a-SiO2 with a surface OH coverage of 4.1 per nm², reaction O-[C5H13O2Si]* + MoO2Cl2 → O-MoOCl2(O[C5H13O2Si])* at a full inhibitor layer of trimethoxy(propyl)silane (bound by Si(nPr)(OMe)3 + H* → SiC5H13O2* + CH4O; 2.8 per nm²), 1.45 nm² periodic slab, gas held at 10 Pa / transition-state theory on HSE06-D3(BJ)//r²SCAN+rVV10 (remark: not checked against measurements; one patch of a glass that a learned potential made; the product can fall back, so it assumes a further step that takes 1 s; the slab has a lower form; with estimated vibrations) / log10 of net reaction events per site per second at 250 °C, disregarding competing reactions -10.9 / log10 of net reaction events per site per second at 400 °C, disregarding competing reactions -11.7 / log10 of net reaction events per site per second at 550 °C, disregarding competing reactions -12.2